We ran DFT-LDA on LaTaO4 [Cmc21] (+1.5% biaxial strain in the (001) plane) and found that its average electron effective mass is 1.01 m₀.
When LaAl2BiO6 [R32, rhombohedral] is calculated with GGA-PBEsol, the average electron effective mass is 0.32 m₀.
When Mg2ZnO3 [I4/mmm, tetragonal] (biaxially strained by +1.6% in the (001) plane, cell otherwise fixed) is calculated with GLLB-SC, the average electron effective mass is 0.35 m₀.
When an ultrathin sheet of NaSbSeTe (uniaxial Δa/a_0 = +2.4% at fixed transverse dimensions, with a the shortest lattice vector) is calculated with RPBE, the average electron effective mass is 0.24 m₀.
When Pb3VPO8 [R3m] is calculated with rev-vdW-DF2, the average electron effective mass is 1.23 m₀.
When W4S3Se5 [P3m1, trigonal] (uniaxially strained by +1.5% along [0001]) is calculated with r2SCAN+D3(BJ), the average electron effective mass is 0.41 m₀.
When GaAl7N8 [Cmmm] is calculated with GGA-PBEsol, the average electron effective mass is 0.38 m₀.
When Mo2SSe2Te [P3m1] (+1% biaxial strain in the (0001) plane) is calculated with WC, the average electron effective mass is 0.66 m₀.
When Mg2SiO4 [Fd-3m, cubic] (uniaxially strained by -2.4% along [110]) is calculated with GGA-PBEsol, the average electron effective mass is 0.39 m₀.
We ran WC on an ultrathin sheet of SnCdSe2 (uniaxial Δa/a_0 = +3% at fixed transverse dimensions, with a the shortest lattice vector) and found that its average electron effective mass is 0.33 m₀.
We ran GGA-PBEsol on Na4AgF3Br2 [Immm, orthorhombic] and found that its average electron effective mass is 0.51 m₀.
We ran rev-vdW-DF2 on W2Mo2SeTe7 [P3m1] (-2% biaxial strain in the (0001) plane) and found that its average electron effective mass is 0.50 m₀.